{"compound": "HgZnC2O6", "space_group": "R-3, #148", "method": "GGA-PBE", "harmonic average of the effective mass of holes over crystal directions [m_0]": 1.832}
{"compound": "GeSi2N4", "space_group": "Pm, #6", "system": "-2.4% (100) biaxial strain", "method": "PBE+D3(BJ)", "remark": "doubtful", "harmonic average of the effective mass of holes over crystal directions [m_0]": 6.589}